DFT (PBEsol) run on O8ScSi2Ta (space group No. 119), +1.5% biaxial strain in the (110) plane finished: lowest Γ-point phonon frequency excluding acoustic modes (imaginary reported as negative) = 142.2 cm^-1, mean electronic dielectric constant ε∞ = 4.429, static refractive index n(0) averaged over directions = 2.105
PET-OMat-S (machine-learned potential) run on zinc-blende InAs (space group F-43m), +2.25% shear strain between [001] and [110] finished: lowest Γ-point phonon frequency excluding acoustic modes (imaginary reported as negative) = 197.1 cm^-1
DFT (PBEsol) run on CdMg4O6Zn (space group No. 10), at 8 GPa finished: lowest Γ-point phonon frequency excluding acoustic modes (imaginary reported as negative) = 125.0 cm^-1, mean electronic dielectric constant ε∞ = 3.841, static refractive index n(0) averaged over directions = 1.960
PET-OMat-S (machine-learned potential) run on rock-salt scandium arsenide (space group No. 225), -2% biaxial strain in the (001) plane finished: lowest Γ-point phonon frequency excluding acoustic modes (imaginary reported as negative) = 208.7 cm^-1
MACE-MPA-0 (machine-learned potential) run on Pd5Re3 (space group No. 25) finished: lowest Γ-point phonon frequency excluding acoustic modes (imaginary reported as negative) = 58.33 cm^-1
DFT (PBEsol) run on Al2AsIn2Sb3 (space group No. 25), +1.6% biaxial strain in the (100) plane, other dimensions held finished: lowest Γ-point phonon frequency excluding acoustic modes (imaginary reported as negative) = 38.96 cm^-1
DFT (PBEsol) run on rock-salt zinc(II) oxide (space group No. 225), +1% biaxial strain in the (001) plane, other dimensions held finished: lowest Γ-point phonon frequency excluding acoustic modes (imaginary reported as negative) = 202.5 cm^-1
DFT-LDA run on SrGa2 (strontium digallide) (space group No. 191), +1.6% uniaxial strain along [1-100] finished: lowest Γ-point phonon frequency excluding acoustic modes (imaginary reported as negative) = 74.83 cm^-1